Calculated properties

Atomic oxygen adsorbed on the (111) surface of copper (Cu) (space group Fm3̄m) (step-bound O* with 1 Cu of the edge row in its first shell, 1 O* per 7.6 Å of close-packed B step (triangular microfacet), unreconstructed vicinal (332), 11.7 Å terraces) was studied in PBEsol (remark: not checked against measurements; on a coarse k-mesh; may be a saddle), where its energy above its best site at the step equals 2.00 eV.